Calculated properties

According to GGA-PBEsol, Ga (elemental gallium) (Cmce) (+2% strain applied along the [010] axis) has a ⟨ε_⊥⟩ of -0.446 %.
At the GGA-PBEsol level, Al2LaO6Y (P4/mmm) (-0.8% strain applied along the [001] axis) shows a ⟨ε_⊥⟩ of 0.203 %.
At the GGA-PBEsol level, PdNiIn3 (P3m1) (+1.5% uniaxial strain along [11-20]) shows a ⟨ε_⊥⟩ of -0.466 %.
According to GGA-PBEsol, SnSi3 (R3m) (-3% uniaxial strain along [0001]) has a ⟨ε_⊥⟩ of 0.642 %.
According to r²SCAN, Co3Ge2SiTi3 (P-6) (+1.2% strain applied along the [1-100] axis) has a ⟨ε_⊥⟩ of -0.362 %.
According to GGA-PBEsol, Li2TaNbO6 (R-3) (+1.5% uniaxial strain along [11-20]) has a ⟨ε_⊥⟩ of -0.319 %.
At the GGA-PBEsol level, beta-trisilicon tetranitride (P63/m) (-0.75% strain applied along the [0001] axis) shows a ⟨ε_⊥⟩ of 0.141 %.
According to GGA-PBEsol, GeO8SiZn4 (I-4) (-0.75% strain applied along the [001] axis) has a ⟨ε_⊥⟩ of 0.337 %.